1. Se4SnZn2 (I-42m, tetragonal): HSE06 hybrid DFT V/N 26.2 A^3/atom
2. LaGaSe2 (P21), at 1 GPa: AM05 V/N 23.7 A^3/atom
3. GeSi5C2 (P3m1): DFT (PBEsol) V/N 14.7 A^3/atom
4. Cr2FeMo (R-3m, rhombohedral): MACE-MPA-0 (machine-learned potential) V/N 13.0 A^3/atom
5. Mg4NiRh (Cmmm, orthorhombic), -2% biaxial strain in the (010) plane: DFT (PBEsol) V/N 16.3 A^3/atom
6. IrMo2Ni (Pmmm, orthorhombic): TM V/N 13.9 A^3/atom
7. LiMgNaTe2 (I-4m2, tetragonal): DFT (PBEsol) V/N 28.1 A^3/atom
8. Na2PbSnCl6 (R3): AM05 V/N 29.0 A^3/atom